First-principles data

formula & system & functional & remark & result \\
\hline
monoclinic hafnia & magnesium substituting for hafnium (Mg_Hf), in its lowest form at each charge & DD-r²SCAN & not checked against measurements & lowest of the three principal elastic dipole components, charge -2, Fermi level pinned to the VBM (positive = lattice dilation) -2.6 eV; second-largest principal value of the elastic dipole tensor Pij at q = -2 with the Fermi level at the valence band edge (positive sign for expansion) 0.9 eV; maximum principal elastic dipole, charge -2, EF − E_VBM = 0 (positive for expansion) 8.3 eV \\
aqueous cleavage of the In-O bond of In(OH)2(H2O)-OSn(OH)3 (a cluster model of an oxide of In, Ga, Zn or Sn, such as IGZO or ITO) by F⁻ & 3 further explicit waters, etchant at 1 mol/L, a path on which the metal first binds the new group & LC-ωPBE-D3(BJ)/SMD//B3LYP-D4 & this method missed its lab check; includes the metal's uptake of water; the metal may hold too few waters; forms with a further bridge, which can be much lower, were left out & Gibbs free energy of the reactant complex relative to the separated reactants at 25 °C -74.3 kJ mol⁻¹; Gibbs free energy change at 25 °C from the separated reactants to transition state 1 (In-F bond-forming step) -49.9 kJ mol⁻¹; G(intermediate) − G(separated reactants) at 25 °C (bond intact, new non-aqua ligand on the metal) -86.7 kJ mol⁻¹; Gibbs free energy of TS2 (In–O bond cleavage) relative to the separated reactants at 25 °C -54.1 kJ mol⁻¹; Gibbs free energy of the product complex relative to the separated reactants at 25 °C -68.6 kJ mol⁻¹ \\